Simulation summary

According to r2SCAN, the (100) surface of SnSi3 [P2/m] (17.1 Å film, hydrogen-capped) has an ionization potential of 4.46 eV.